Computed values

We ran PBEsol+SOC on Zn3Mg in P6_3/mmc (using the Zn3Al cell parameters) and found that its average DOS within approximately ±0.2 eV of the Fermi level is 0.304 states/eV per atom.